First-principles data

rev-vdW-DF2 predicts that La2In2SeS5 (Cm) has an electron effective mass of 0.40 m₀. WC predicts that Mo2 O4 Zn1 (Fd-3m, no. 227) has a DOS within ~0.4 eV of EF of 0.507 states/eV per atom. hybrid DFT (HSE06) predicts that β1-trinickel silicide has an elastic stiffness coefficient c44 of 140.9 GPa, a ν_VRH of 0.296, a speed of sound (longitudinal, polycrystalline) of 6.841 km/s, a polycrystalline shear wave velocity of 3.680 km/s and a Debye temperature from elastic constants of 561.1 K. AM05 gives orthorhombic MnCoSi (+1% isotropic strain within the (001) plane) a net magnetization of 1.11 μB/atom. WC predicts that Ga1 Ti2 Zn1 (P4/mmm, no. 123) (ε_biax = +3.6% in the (001) plane, all other strains zero) (remark: doubtful) has an average band velocity magnitude at EF of 2.266 10⁵ m/s. DFT (r2SCAN) predicts that Ba2 In1 Li6 (P-3m1, no. 164) (uniaxial strain ε = +3% along [0001]) has a V/N of 29.7 Å3/atom. rev-vdW-DF2+SOC gives Nb2VMn3 (P63/mmc) (spins parallel) (remark: doubtful) a maximum local spin moment of 0.279 μB. hybrid DFT (HSE06) predicts that Hf4 Ir3 Mo1 (I4/mmm, no. 139) has a formation energy per atom of -0.92 eV atom⁻¹. r2SCAN+D3(BJ)-ATM predicts that ordered Hf0.8Ti0.2S0.2Se1.8 (P3m1, no. 156) has a V/N of 24.5 Å3/atom. DFT (r2SCAN) gives Ti2Ta5 (I4/mmm) a unit-cell edge length a of 3.314 Å, a lattice constant c of 22.77 Å, a ρ of 13.29 g/cc and a nearest-neighbor distance averaged over all atoms of 2.836 Å. hybrid DFT (HSE06) predicts that Ni3In (P63/mmc) (-1.6% uniaxial strain along [0001]) has a net magnetization of 0.42 μB/atom. MACE-MPA-0 (machine-learned potential) predicts that Au3 V1 (P6_3/mmc, no. 194) (remark: not the ground state) has a V/N of 17.3 Å3/atom. DFT-PBEsol predicts that Co1 Ni9 Pd2 (P4/mmm, no. 123) has a net magnetization of 0.68 μB/atom. DFT (r2SCAN) predicts that Co1 Ga2 Mg1 Sr1 (P4/mmm, no. 123) (alternating spin-up and spin-down (001) planes) has a net magnetization of 0.00 μB/atom. DFT (LDA) predicts that Y2CoIr2Au (C2/m) has a DOS within ~0.2 eV of EF of 1.013 states/eV per atom, a degree of spin polarisation around EF of -34.96 % and a maximum local spin moment of 1.199 μB. DFT (r2SCAN) predicts that Al1 Eu2 Zn7 (P-4m2, no. 115) (uniaxial strain ε = -1% along [110]) has a V/N of 19.1 Å3/atom. GFN1-xTB (tight binding) predicts that ordered Ga0.25Al0.75As (R3m, no. 160) (-2% isotropic strain within the (0001) plane) has an elastic strain energy of 7.528 meV atom⁻¹ and a mean in-plane stress σ∥ (positive = tensile) of -2.786 GPa. DFT-PBEsol gives Cu3 W1 (Fm-3m, no. 225) (-1.2% isotropic strain within the (001) plane) an average band velocity magnitude at EF of 3.425 10⁵ m/s, an elastic strain energy of 0.378 meV atom⁻¹ and a mean in-plane stress σ∥ (positive = tensile) of -0.263 GPa. GLLB-SC gives C8H6ClN (P-1, no. 2) a theoretical E_gap of 5.42 eV. rev-vdW-DF2 gives AgAuCu3In (P-3m1) (P-3m1 order with 0% unlike pairs) (remark: doubtful: it includes the strain energy of another functional's geometry) a formation energy per atom of 0.02 eV atom⁻¹. SCAN predicts that dimanganese boride (Mn2B) (I4/mcm, no. 140) has a DOS within ~0.2 eV of EF of 0.782 states/eV per atom. vdW-DF3-opt2 predicts that InSbSe2Te (P3m1) has a formation energy per atom of -0.35 eV atom⁻¹. hybrid DFT (HSE06) predicts that tetragonal strontium titanate (+0.75% isotropic strain within the (110) plane) has a strain perpendicular to the (110) plane of -0.465 %. GLLB-SC predicts that O6 Se1 Y2 (I-42m, no. 121) (-2% isotropic strain within the (110) plane) (remark: doubtful) has a harmonic average of the effective mass of holes over crystal directions of 1.875 m₀. r2SCAN+D3(BJ) gives ordered FeW0.5Mo0.5S4 (Imm2, no. 44) a DOS within ~0.4 eV of EF of 0.262 states/eV per atom, a degree of spin polarisation around EF of 37.64 % and a maximum local spin moment of 2.171 μB. MACE-MPA-0 (machine-learned potential) gives MnPt4Li3 (Pmmm) a formation energy per atom of -0.51 eV atom⁻¹. DFT-PBEsol gives Mn3 Pd1 Pt2 (P3m1, no. 156) (spin polarization neglected) a DOS within ~0.4 eV of EF of 1.441 states/eV per atom. hybrid DFT (HSE06) gives AgGaS2 (P3m1) a theoretical min. direct gap of 2.101 eV. Experiment gives AgGaS2 (chalcopyrite, I-42d) a band gap of 2.63 eV (direct). hybrid DFT (HSE06) gives Ir1 Rh7 (Fm-3m, no. 225) a V/N of 13.5 Å3/atom. HSE06+D3 predicts that S (C2/c) (at 2 GPa) has a theoretical E_gap of 3.03 eV. Experiment gives S (Fddd) at ambient pressure a band gap of 2.5 eV. DFT (r2SCAN) predicts that TaPt4Al5 (P4/mmm) has a DOS within ~0.2 eV of EF of 0.378 states/eV per atom. rev-vdW-DF2 predicts that Ni1 Pt2 Zr1 (I4/mmm, no. 139) has a V/N of 15.4 Å3/atom.